Crystal & Space group & Theory & Remark & ΔE$_{f}$ [eV atom⁻¹] \\
\hline
HfTi2VO8 & P2 & r2SCAN & doubtful: it includes the strain energy of another functional's geometry & -3.2 \\